Calculated properties

tetragonal AgCuPd₄Sn₂ in P4/nmm, no. 129 (at 8 GPa) was studied in r2SCAN, where its volume equals 15.4 Å³/atom.